First-principles data

[r²SCAN+rVV10] tetrarooseveltite (bismuth arsenate), (112) surface plane: surface energy = 0.91 J/m²
[r²SCAN+rVV10] LiHgCl3 (space group Pnma): volume = 23.4 Å³ per atom
[r²SCAN+rVV10] Ag4Sn3Se8 (space group R-3m, No. 166): volume = 24.5 Å³ per atom
[r²SCAN] BiMg2InN4 (space group Pmn2_1, No. 31): computed least direct gap = 0.70 eV